r2SCAN run on Pd12CuIn3 (P4/mmm), Hg substituting for In (site 1 of 2), 1 in 6 finished: lattice constant a = 3.997 Å, lattice constant c = 15.56 Å, mean distance from the doped site to its 12 nearest neighbours = 2.842 Å, change in volume per atom = 0.151 %
PBEsol run on Sr3SiO (Imma) finished: lattice constant a = 7.050 Å, lattice constant b = 9.990 Å, lattice constant c = 7.091 Å, density = 4.082 g/cm³, mean distance to the nearest neighbour = 2.647 Å, mean distance from O to its 6 nearest neighbours = 2.527 Å
r2SCAN run on ZnSrLiF6 (P312) finished: lattice constant a = 5.133 Å, lattice constant c = 5.235 Å, density = 3.808 g/cm³, mean distance to the nearest neighbour = 1.999 Å, shortest distance between two atoms = 1.937 Å
r2SCAN run on GaIn2As2Sb (Pmm2), S dopant on an As site (S_As) (site 3 of 4), 1/8 substitution finished: lattice constant a = 4.323 Å, lattice constant b = 4.348 Å, lattice constant c = 18.37 Å, mean distance from the doped site to its 4 nearest neighbours = 2.663 Å, change in volume per atom = 0.533 %
r²SCAN+rVV10 run on PtSn2Hf2Se10 (Cm) finished: lattice constant a = 23.35 Å, lattice constant b = 3.772 Å, lattice constant c = 8.808 Å, density = 6.941 g/cm³, mean distance to the nearest neighbour = 2.618 Å, β of the conventional cell = 103.0 °
r2SCAN run on InTe (Fm-3m), As substituting for In, 1 in 27 finished: lattice constant a = 6.228 Å, mean distance from the doped site to its 6 nearest neighbours = 2.998 Å, change in volume per atom = -0.450 %
HSE06 run on Lu2Si2O7 (C2/m), Li dopant on a Si site (Li_Si), 1/6 substitution finished: lattice constant a = 6.751 Å, lattice constant b = 8.882 Å, lattice constant c = 4.857 Å, mean distance from the doped site to its 4 nearest neighbours = 1.801 Å, change in volume per atom = 2.541 %
r2SCAN run on MoV4Zr (F-43m) finished: lattice constant a = 7.151 Å